{"compound": "BaAg2Al2", "space_group": "P4/nmm", "method": "GGA-PBEsol", "E_form [eV atom⁻¹]": -0.2}
{"compound": "Al6As5Sb", "space_group": "R3", "system": "point defect Sb_i^0, 48-atom cell", "method": "optB86b-vdW", "remark": "doubtful: the moment doesn't fit the electron count, so bands are partly filled on this k-mesh", "total spin moment per cell [Bohr magnetons]": 0.794, "largest single-site spin moment (m_max) [Bohr magnetons]": 0.125}